Simulation summary

| Crystal | Symmetry | Theory | Result |
|---|---|---|---|
| Ti4CuAlC2 | P-6m2 | r2SCAN | nearest neighbours (Ti–C) 2.10 Å; nearest neighbours (Ti–Cu) 2.74 Å; nearest neighbours (Ti–Al) 2.88 Å |
| calcium magnesium manganese oxide (CaMg14MnO16) | P4/mmm | r²SCAN+U | bulk over shear modulus 1.32; longitudinal sound speed 9.37 km/s; transverse sound speed 5.75 km/s; mean sound speed 6.35 km/s; Debye temperature 885 K; minimum lattice thermal conductivity 2.5 W/(m K) |
| MnAu6Zn8 | R-3 | r2SCAN | electrons per atom (filled shells, Mn 3d) 5.5; band centre from the Fermi level (filled shells, Mn 3d) -3.57 eV; electrons per atom (filled shells, Au 5d) 9.8; band centre from the Fermi level (filled shells, Au 5d) -5.16 eV; electrons per atom (filled shells, Zn 3d) 10; band centre from the Fermi level (filled shells, Zn 3d) -7.47 eV |
| CoAsTe | P21/c | r2SCAN | permittivity at 633 nm (ε1) 21; permittivity at 633 nm (ε2) 22 |